{"compound": "fluorite-type silica", "space_group": "Fm-3m", "method": "GGA-PBEsol", "energy difference ΔE with respect to the C2/m phase [meV per atom]": 1011}